DFT results

Calculations on the reaction Rh(C2H4)2(acac)* → Rh(CH3C(O)CHC(CH2)O)(C2H4)2* + H* on Rh(211) precovered with 11.2 H per nm² (1.78 nm² cell, acac: acetylacetonate) with optB88-vdW//rev-vdW-DF2 (remark: the same calculation in rev-vdW-DF2 missed its lab check on clean surfaces' barriers; it binds differently on the clean surface) yield a change in transition-state energy from the clean surface, with both energies relative to the gas of 0.83 eV. Calculations on the reaction Ru(dmpd)2* → Ru(CH3C(CH)CHC(CH2)CH3)(dmpd)* + H* on Ru(0001) precovered with 5.0 H per nm² (1.59 nm² cell, dmpd: 2,4-dimethylpentadienyl) with RPBE//rev-vdW-DF2 (remark: the search may have missed a lower arrangement of the layer) yield a change in transition-state energy from the clean surface, with both energies relative to the gas of 0.18 eV. Calculations on MoOCl4* + B* → MoOCl3* + BCl* over Mo(321) at an B precoverage of 16.2 per nm² (supercell area of 1.11 nm²) with RPBE//rev-vdW-DF2 (remark: the surface itself rearranges; the search may have missed a lower arrangement of the layer; the clean surface's value is doubtful) yield a change in transition-state energy from the clean surface, with both energies relative to the gas of 2.42 eV. Calculations on the reaction Ni(tmeda)Cl2* → Ni(tmeda)Cl* + Cl* on Ni/Si-terminated NiSi(111) precovered with 2.6 N(CH3)2 per nm² (1.54 nm² cell, tmeda: tetramethylethylenediamine) with RPBE//rev-vdW-DF2 (remark: the barrier may be too high, as the path starts above the reactants' lowest state; may be bound too weakly, as this method favours another spin; it binds differently on the clean surface) yield a change in transition-state energy from the clean surface, with both energies relative to the gas of 3.07 eV. Calculations on the reaction Ir(EtCp)(chd)* → Ir(cyclo[CH2CHCHCHCHCH])(EtCp)* + H* on Ir(111) precovered with 5.6 NH per nm² (1.61 nm² cell, chd: 1,3-cyclohexadiene) with RPBE//rev-vdW-DF2 (remark: counts from the reactant's rearranged layer; the search may have missed a lower arrangement of the layer; it binds differently on the clean surface) yield a change in transition-state energy from the clean surface, with both energies relative to the gas of 1.32 eV. With rev-vdW-DF2, we obtain for the reaction Ru(C6H6)* → Ru* + C6H6* on Al-terminated RuAl(100) precovered with 9.3 Al per nm² (1.07 nm² cell) (remark: this method missed its lab check on clean surfaces' barriers; only an estimate, as no saddle converged; it binds differently on the clean surface; the clean surface's value is doubtful) a change in transition-state energy from the clean surface, with both energies relative to the gas of -1.80 eV. With optB88-vdW//rev-vdW-DF2, we obtain for the reaction ScCp2Cl* → Sc(cyclo[CCHCHCHCH])CpCl* + H* on Al/Sc-terminated Al3Sc(111) precovered with 2.5 (Cp) per nm² (supercell area of 2.03 nm²) (remark: the same calculation in rev-vdW-DF2 missed its lab check on clean surfaces' barriers; the surface itself rearranges) a change in transition-state energy from the clean surface, with both energies relative to the gas of 0.81 eV.